Calculated properties

formula  theory  total-energy difference E − E_R3m [meV/atom]
zinc blende SiC  WC  0.04